Th(AsO4)F in C2/m, No. 12, at 300 kelvin; DFT-r2SCAN; lattice thermal conductivity in 100 nm grains 2.7 W/(m K); heat capacity weighted anharmonic linewidth percent of frequency 2.5
skutterudite IrP3 in Im-3, at 600 K; DFT-r2SCAN; lattice thermal conductivity in 100 nm grains 8.4 W/(m K); isochoric heat capacity 2.41 MJ/(m³ K); heat capacity weighted anharmonic linewidth percent of frequency 0.67; cubic forces at classical thermal displacements percent of harmonic 14